La2Ir3RhGe4 (space group P-4m2) was studied in PBEsol, where its atomic volume equals 18.3 Å³/atom.
Within r2SCAN, Mg2CdS2Te (space group Cmc21) (+3% biaxial strain in the (001) plane) is found to have an effective mass of electrons of 0.22 m_e.
PuAl3 (space group R-3m) (+3.6% [11-20] uniaxial strain) was studied in PBEsol (remark: not the ground state), where its atomic volume equals 19.0 Å³/atom.
TaNbAl6 (space group Cmmm) was studied in r2SCAN, where its calculated density equals 5.762 g/cm³, its ⟨dNN⟩ equals 2.709 Å, its cell length a equals 5.423 Å, its lattice constant b equals 16.27 Å and its length of lattice vector c equals 8.541 Å.